Calculated properties

Crystal	Symmetry	Functional	Result
Li2TlIn	Fm-3m	PBEsol	logarithmic mean energy of the phonons that couple, with spin-orbit coupling 7.7 meV; London penetration depth without defects, with spin-orbit coupling 34 nm; coherence length without defects, with spin-orbit coupling 337 nm; spread of the superconducting gap over the Fermi surface, with spin-orbit coupling 42 %; product of λ and the phonons' mean square energy, with spin-orbit coupling 167 meV²
ThPo	Pm-3m	PBEsol	logarithmic mean energy of the phonons that couple, with spin-orbit coupling 10.7 meV; product of λ and the phonons' mean square energy, with spin-orbit coupling 15 meV²
Li2AgPb	F-43m	PBEsol	logarithmic mean energy of the phonons that couple, with spin-orbit coupling 8.3 meV; London penetration depth without defects, with spin-orbit coupling 42 nm; coherence length without defects, with spin-orbit coupling 1900 nm; product of λ and the phonons' mean square energy, with spin-orbit coupling 139 meV²